the gas-phase dissociation SiPhF3⁻ → SiPhF2 + F⁻; ωB97M-V//ωB97X-D3(BJ) (remark: not checked against measurements; the ion is at best metastable; a dipole-bound anion wouldn't show in this basis); dissociation energy D_0: 3.65 eV
reaction ReCl4⁺(g) → ReCl3(g) + Cl⁺(g); ωB97M-V//ωB97X-D3(BJ) (remark: not checked against measurements); dissociation energy D_0: 7.81 eV
gas-phase dissociation Ge(OH)(dmap)⁺ → Ge(dmap) + OH⁺, dmap: 1-dimethylamino-2-propoxo; ωB97M-V//ωB97X-D3(BJ) (remark: not checked against measurements); dissociation energy D_0: 9.78 eV
the gas-phase dissociation SiH2FCl⁻ → SiH2F + Cl⁻; ωB97M-V//ωB97X-D3(BJ) (remark: not checked against measurements; the ion is at best metastable); dissociation energy D_0: 1.15 eV
breakup of free ScCl3(AsH3)⁺ into the AsH3⁺ fragment ion and its neutral partner ScCl3; ωB97M-V//ωB97X-D3(BJ) (remark: not checked against measurements); dissociation energy D_0: 0.58 eV
TaH5⁻(g) → TaH4(g) + H⁻(g); ωB97M-V//ωB97X-D3(BJ) (remark: not checked against measurements); dissociation energy D_0: 3.26 eV
gas-phase dissociation InMe2(acac)⁺ → InMe2⁺ + acac, acac: acetylacetonato; ωB97M-V//ωB97X-D3(BJ) (remark: not checked against measurements); dissociation energy D_0: 2.06 eV
gas-phase dissociation Al(EtCp)Me2⁺ → AlMe2⁺ + EtCp; ωB97M-V//ωB97X-D3(BJ) (remark: not checked against measurements); dissociation energy D_0: 1.89 eV
fragmentation of gaseous HfOBr2⁺ to HfBr2⁺ and a neutral O atom; ωB97M-V//ωB97X-D3(BJ) (remark: not checked against measurements); dissociation energy D_0: 4.53 eV
fragmentation of gaseous CFCl⁺ to CF⁺ and a neutral Cl atom; ωB97M-V//ωB97X-D3(BJ) (remark: not checked against measurements); dissociation energy D_0: 2.44 eV
the gas-phase dissociation TaMe2⁻ → TaMe⁻ + CH3; ωB97M-V//ωB97X-D3(BJ) (remark: not checked against measurements; a ground state's spin is unsure); dissociation energy D_0: 3.01 eV
fragmentation of gaseous InFCl2⁺ to InCl2⁺ and a neutral F atom; ωB97M-V//ωB97X-D3(BJ) (remark: not checked against measurements); dissociation energy D_0: 1.23 eV
reaction AlCl3(NH3)⁺(g) → AlCl3⁺(g) + NH3(g); ωB97M-V//ωB97X-D3(BJ) (remark: not checked against measurements); dissociation energy D_0: 2.65 eV
fragmentation of gaseous BrF3⁺ to BrF2⁺ and a neutral F atom; ωB97M-V//ωB97X-D3(BJ) (remark: not checked against measurements); dissociation energy D_0: 0.83 eV
the gas-phase dissociation ZnH(OSiMe3)⁺ → Zn(OSiMe3)⁺ (rearranged) + H; ωB97M-V//ωB97X-D3(BJ) (remark: not checked against measurements); dissociation energy D_0: 0.68 eV
WSCl3⁻(g) → WSCl2(g) + Cl⁻(g); ωB97M-V//ωB97X-D3(BJ) (remark: not checked against measurements; a ground state's spin is unsure); dissociation energy D_0: 2.81 eV
the gas-phase dissociation Rh(C5Me5)(C2H4)⁻ → Rh(C5Me5)⁻ + C2H4; ωB97M-V//ωB97X-D3(BJ) (remark: not checked against measurements); dissociation energy D_0: 2.21 eV
gas-phase dissociation Hf(OiPr)2⁺ → Hf(OiPr)⁺ + OiPr; ωB97M-V//ωB97X-D3(BJ) (remark: not checked against measurements); dissociation energy D_0: 5.05 eV
gas-phase dissociation Ga(C5Me5)Me2⁻ (rearranged) → Ga(C5Me5)Me⁻ (rearranged) + CH3; ωB97M-V//ωB97X-D3(BJ) (remark: not checked against measurements); dissociation energy D_0: 1.61 eV
gas-phase dissociation n-C3F7OCF=CF2⁺ → CF3CFCF2OCFCF2⁺ (rearranged) + F, parent molecule: perfluoro(propyl vinyl ether); ωB97M-V//ωB97X-D3(BJ) (remark: not checked against measurements; a ground state's spin is unsure); dissociation energy D_0: 4.62 eV
bond cleavage in gaseous CrOF2⁻ yielding CrF2⁻ and a neutral O atom; ωB97M-V//ωB97X-D3(BJ) (remark: not checked against measurements; unsure, as CCSD(T) disagrees); dissociation energy D_0: 5.50 eV
bond cleavage in isolated SiCl2(SH)⁻ giving SiCl2⁻ + SH; ωB97M-V//ωB97X-D3(BJ) (remark: not checked against measurements); dissociation energy D_0: 3.57 eV
gas-phase dissociation Al(CF3)3⁺ (in loosely held pieces) → Al(CF3)2⁺ (rearranged) + CF3; ωB97M-V//ωB97X-D3(BJ) (remark: not checked against measurements); dissociation energy D_0: 0.30 eV
the gas-phase dissociation Ga(OMe)3⁻ → Ga(OMe)2 + OCH3⁻; ωB97M-V//ωB97X-D3(BJ) (remark: not checked against measurements); dissociation energy D_0: 2.91 eV